Simulation summary

We ran MACE-MPA-0 (machine-learned potential) on Sr2PbO4-type cadmium orthostannate (-2.4% (100) biaxial strain) (remark: without LO-TO splitting) and found that its highest zone-center phonon frequency is 581 cm⁻¹.

When Rb4SSe (P4/mmm) (+0.5% biaxial strain in the (001) plane) is calculated with vdW-DF-cx (remark: without LO-TO splitting), the highest zone-center phonon frequency is 167 cm⁻¹.

When SiSn (R-3m) is calculated with r2SCAN (remark: without LO-TO splitting), the highest zone-center phonon frequency is 451 cm⁻¹.

When tetragonal TiIr is calculated with LDA (remark: without LO-TO splitting), the highest zone-center phonon frequency is 205 cm⁻¹.

We ran PBEsol on Ga4NP2As (R3m) (at 6 gigapascals) (remark: without LO-TO splitting) and found that its highest zone-center phonon frequency is 597 cm⁻¹.

When Mg2SiTe4 (I-42m) is calculated with r2SCAN+D4 (remark: without LO-TO splitting), the highest zone-center phonon frequency is 368 cm⁻¹.

When NaLuS2 (sodium lutetium sulfide) (R-3m) (-3% (0001) biaxial strain) is calculated with PBEsol (remark: without LO-TO splitting), the highest zone-center phonon frequency is 299 cm⁻¹.

When MnCo2Pb (Fm-3m) is calculated with LDA (remark: without LO-TO splitting), the highest zone-center phonon frequency is 238 cm⁻¹.

When BaRuSb (barium ruthenium antimonide) (P4/nmm) is calculated with AM05 (remark: without LO-TO splitting), the highest zone-center phonon frequency is 217 cm⁻¹.

We ran SG4 on Lu (lutetium) (P63/mmc) (+3% (11-20) biaxial strain) (remark: without LO-TO splitting) and found that its highest zone-center phonon frequency is 112 cm⁻¹.

We ran r2SCAN on Sr2CdSb2 (strontium cadmium antimonide) (Cmc21) (+0.5% [001] uniaxial strain) (remark: without LO-TO splitting) and found that its highest zone-center phonon frequency is 152 cm⁻¹.

We ran SevenNet-0 (machine-learned potential) on TiMoGe (titanium molybdenum germanide) (Pmm2) (remark: without LO-TO splitting) and found that its highest zone-center phonon frequency is 282 cm⁻¹.

We ran HSE06+D3(BJ) on GeTe (Cmcm) (remark: without LO-TO splitting) and found that its highest zone-center phonon frequency is 285 cm⁻¹. In experiments on GeTe (rhombohedral, R3m), the highest zone-centre phonon is 122 cm⁻¹ (A1 mode, Raman).

We ran PBEsol on CdHg2ZnTeS3 (Amm2) (shear strain of +6.75% between the [010] and [001] directions) (remark: without LO-TO splitting) and found that its highest zone-center phonon frequency is 289 cm⁻¹.

We ran HSE06 on HfTa2WO10 (hafnium tantalum tungsten oxide) (P4mm) (remark: without LO-TO splitting) and found that its highest zone-center phonon frequency is 1048 cm⁻¹.

We ran LDA on Na3ClBr2 (P-3m1) (at 0.5 gigapascals) (remark: without LO-TO splitting) and found that its highest zone-center phonon frequency is 232 cm⁻¹.

When the Hf-Rh-Ni compound HfRh2Ni (P4/mmm) is calculated with r2SCAN (remark: without LO-TO splitting), the highest zone-center phonon frequency is 227 cm⁻¹.

We ran PBEsol on Rb2NaP (rubidium sodium phosphide) (P63/mmc) (+0.75% (0001) biaxial strain) (remark: without LO-TO splitting) and found that its highest zone-center phonon frequency is 171 cm⁻¹.

We ran PET-OMat-S (machine-learned potential) on the Ti-Ta-Co-Al compound TiTaCoAl5 (P4/mmm) (remark: not the ground state; without LO-TO splitting) and found that its highest zone-center phonon frequency is 361 cm⁻¹.

When Mn2InP2 (Cmmm) (on the lattice of Mn2InB2) is calculated with r2SCAN (remark: without LO-TO splitting), the highest zone-center phonon frequency is 676 cm⁻¹.

When the Zr-Hf-Ir compound ZrHfIr6 (P4/mmm) is calculated with PBEsol (remark: without LO-TO splitting), the highest zone-center phonon frequency is 221 cm⁻¹.

We ran PBEsol on HfNbTa2Ge2 (hafnium niobium tantalum germanide) (Cmcm) (at 10 gigapascals) (remark: without LO-TO splitting) and found that its highest zone-center phonon frequency is 295 cm⁻¹.

When LaHO2 (P21/m) is calculated with r2SCAN (remark: without LO-TO splitting), the highest zone-center phonon frequency is 3798 cm⁻¹.

We ran r2SCAN on Cu2HgSnTe4 (I-42m) (remark: without LO-TO splitting) and found that its highest zone-center phonon frequency is 186 cm⁻¹.

When MnPtO4 (manganese platinum oxide) (I41md) is calculated with SevenNet-l3i5 (machine-learned potential) (remark: not the ground state; without LO-TO splitting), the highest zone-center phonon frequency is 704 cm⁻¹.

When the Ta-Pt compound TaPt3 (P4/mmm) is calculated with optB88-vdW (remark: without LO-TO splitting), the highest zone-center phonon frequency is 186 cm⁻¹.

We ran HSE06 on the Mo-Ni-Al compound MoNi3Al2 (P4/mmm) (remark: without LO-TO splitting) and found that its highest zone-center phonon frequency is 330 cm⁻¹.

We ran BLYP on Pb4Bi2O (lead bismuth oxide) (I4/mmm) (remark: without LO-TO splitting) and found that its highest zone-center phonon frequency is 96 cm⁻¹.

When AlB4N3P2 (R3m) (-1% biaxial strain in the (0001) plane) is calculated with r2SCAN (remark: without LO-TO splitting), the highest zone-center phonon frequency is 1116 cm⁻¹.

When Hf3ZrS8 (hafnium zirconium sulfide) (P2/m) is calculated with PBEsol (remark: without LO-TO splitting), the highest zone-center phonon frequency is 415 cm⁻¹.

We ran SevenNet-l3i5 (machine-learned potential) on LiRuAs2O6 (R3) (remark: not the ground state; doubtful; without LO-TO splitting) and found that its highest zone-center phonon frequency is 689 cm⁻¹.

We ran N12 on Ta2Cu (I4/mmm) (remark: without LO-TO splitting) and found that its highest zone-center phonon frequency is 203 cm⁻¹.